amorphous InGaZnO4 of low density (5.24 g/cm³), O atom (neighbours Ga at 1.89 Å (which has 4 O), In at 2.03 Å (4 O), Zn at 2.09 Å (4 O); 2.01 Å from the defect) at an O vacancy (charge 0; the missing O was bonded to 1 In, 2 Ga and 1 Zn; nearest metals Zn at 1.7 Å, Ga at 1.8 Å, Ga at 1.9 Å, In at 2.5 Å and Zn at 3.7 Å) by DFT-r2SCAN (remark: such values missed their lab check; a learned potential made the glass; the sign means little, as η is near 1) -> quadrupole coupling C_Q of ¹⁷O 5.10 MHz, field-gradient asymmetry η 0.93